Task: estimate the DFT-PBEsol result for a neutral missing Ta atom (VTa) in TaFeSb (tantalum iron antimonide) (I-4m2, #119) (-0.5% biaxial strain in the (001) plane of the ordered structure, 24-atom supercell, referenced to the pure elements).
Answer: formation energy 3.27 eV